Simulation summary

tetragonal AsLi$_2$S$_4$Tl (space group I$\bar{4}$2m), lead dopant on a lithium site (Pb$_{\mathrm{Li}}$), 1 in 8 by r2SCAN -> cell parameter a 6.700 Å, unit-cell parameter c 8.278 Å, average distance from the dopant site to its 4 nearest neighbors 2.882 Å, relative variation of the volume per atom 2.393 %
tetragonal Cr$_5$Ir (space group P4/mmm), (110) facet, 4.0 Å film by r2SCAN (remark: doubtful) -> electronic DOS in a window of about ±0.2 eV centered on the Fermi energy 0.829 states/eV per atom, degree of spin polarisation around E$_F$ 49.46 %, maximum local spin moment 2.864 μ_B
hexagonal MgNi$_2$Te$_3$ (space group P6$_3$22) by PBEsol (remark: doubtful: the cell and its end members may not have kept one structure) -> enthalpy of mixing ΔH$_{mix}$ from the P63/mmc end members MgTe and NiTe 190.4 meV per atom
hexagonal AlSb$_2$Y$_6$ (space group P$\bar{6}$2m) by PET-OMAD-S (machine-learned potential) -> volume per atom 27.2 A^3/atom
full-Heusler Co$_2$SiTi by r2SCAN -> volume per atom 11.7 A^3/atom
CoNi$_2$, thin (0001)-oriented layer, about 12 Å thick ({111} on the underlying cubic axes) by PBEsol+SOC -> work function 5.01 eV
monoclinic Au$_7$CuPd$_2$Sn$_6$ (space group Pm) by HSE06 -> electronic DOS in a window of about ±0.4 eV centered on the Fermi energy 0.280 states/eV per atom
orthorhombic BiGa$_2$O$_8$Sb (space group Cmmm), (010) facet, 10.0 Å film by HSE06 -> electron affinity 6.79 eV
monoclinic IrMgZn (space group C2/m), neutral magnesium-on-zinc antisite defect (Mg$_{\mathrm{Zn}}$), 36-atom cell by r2SCAN+SOC -> electronic DOS in a window of about ±0.4 eV centered on the Fermi energy 0.484 states/eV per atom
tetragonal As$_3$GaIr$_4$La$_2$ (space group P$\bar{4}$m2), neutral lanthanum vacancy defect (Vac$_{\mathrm{La}}$), 30-atom cell by HSE06 -> electronic DOS in a window of about ±0.4 eV centered on the Fermi energy 0.352 states/eV per atom
cubic CaO$_6$Ra$_2$W (space group Fm$\bar{3}$m), (110) facet, 6.0 Å film by r2SCAN -> average nearest-neighbour interatomic distance 2.129 Å, geometric slab thickness excluding atomic radii 5.209 Å, min. internuclear distance 1.809 Å
Au6Ag5Sn, (010) film, about 9 Å thick ({11-20} on the underlying hexagonal axes), with Li for the outermost Ag by LDA -> work function 3.73 eV
tetragonal Mo$_2$NiRh (space group I4/mmm), (100) facet, 3.7 Å film by LDA -> work function 4.72 eV
MgTaPt2, (110) film, about 12 Å thick, with Zn for the outermost Mg by HSE06 -> work function 4.66 eV
6R-TaSe2 (space group R3m), Cd substituting for Ta (site 1 of 2), 1 in 8 by PET-MAD-S 1.6 (machine-learned potential) (remark: doubtful: it includes the strain energy of another functional's geometry) -> substitution energy E$_{sub}$ 2.35 eV
MgWO4 (space group C2/c), sheet, 1 layer by rev-vdW-DF2 -> m$_e$* 3.13 m0